Simulation summary

With DFT (r2SCAN), we obtain for LiMgZnAlS4 [Pc] a formation energy per atom of -1.40 eV/atom.

Calculations on HfTa2O7 [Pnma] with DFT (r2SCAN) yield a formation energy per atom of -3.29 eV/atom.